r2SCAN+rVV10 predicts that LuN [Fm-3m] has a magnetic moment per atom of 0.00 Bohr magnetons per atom.